Computed values

crystal & system & functional & remark & result \\
\hline
reaction Mo(CH2CHCH2)Cp(CO)2* + O* → MoCp(CO)2* + CH2CH(CH2)O* on Mo(110) precovered with 9.1 O per nm² & periodic surface cell of 1.75 square nanometres & rev-vdW-DF2 & the barrier may be too high, as the path starts above the reactants' lowest state; the layer rearranges into a higher form than its reference, and a lower one may exist; the barrier may be too low, as DFT didn't follow the whole path; DFT didn't follow the whole path & d(Mo–C) at the transition state for the bond being cleaved 2.54 angstrom; transition-state C–O distance for the bond being formed 1.81 angstrom; absolute value of the transition-state imaginary frequency, frozen slab 469 cm⁻¹; q_ads(TS), net Bader charge -2.48 e; zero-point energy contribution to the forward activation barrier 0.04 eV \\
the reaction MoCp2* → Mo(Cp)* + (Cp)* on Mo/Si-terminated tetragonal MoSi2(110) & - & rev-vdW-DF2 & - & d(Mo–C) at the transition state for the bond being cleaved 3.08 angstrom; absolute value of the transition-state imaginary frequency, frozen slab 47 cm⁻¹; q_ads(TS), net Bader charge -0.35 e; zero-point energy contribution to the forward activation barrier -0.02 eV \\